Computed values

With HSE06, we obtain for a defect pair of a C substitutional on O and an Y substitutional on Zr in ordered Hf₀.₅Zr₀.₅O₂ (Pc, #7) (polar orthorhombic phase, Hf and Zr in alternate (001) planes, charge 0, spin 1/2, on the O site with 2 Hf and 1 Zr at a mean 2.11 Å, about C1 symmetry, nucleus: Y with 7 O at 2.16 to 2.99 Å and 1 C at 2.52 Å, part of the defect, 2.52 Å from the atom with the most spin) (remark: this charge is never the stable one; the isotropic part lacks core polarization) a principal ⁸⁹Y hyperfine value (smallest in size) of -34.4 MHz, a principal ⁸⁹Y hyperfine value (middle in size) of -34.7 MHz and a principal ⁸⁹Y hyperfine value (largest in size) of -48.0 MHz.

With HSE06, we obtain for a defect pair of a W substitutional on Hf and an Y substitutional on Hf in m-HfO₂ (charge 0, spin 1/2, about C1 symmetry, nucleus: Y with 7 O at 2.16 to 2.35 Å, part of the defect, 3.31 Å from the atom with the most spin) (remark: hardly checked against measurements for such a metal; the isotropic part lacks core polarization) a principal ⁸⁹Y hyperfine value (smallest in size) of -3.62 MHz, a principal ⁸⁹Y hyperfine value (middle in size) of -3.80 MHz and a principal ⁸⁹Y hyperfine value (largest in size) of -4.71 MHz.

With HSE06, we obtain for a defect pair of interstitial H and interstitial H in cubic Y₂O₃ (Ia3̄, #206) (charge -1, spin 1/2, about C3 symmetry, nucleus: Y with 6 O at 2.27 to 2.31 Å, 4.36 Å from the atom with the most spin, mean of 3 alike) (remark: this charge is never the stable one; the isotropic part lacks core polarization) a principal ⁸⁹Y hyperfine value (smallest in size) of -2.40 MHz, a principal ⁸⁹Y hyperfine value (middle in size) of -2.43 MHz and a principal ⁸⁹Y hyperfine value (largest in size) of -3.73 MHz.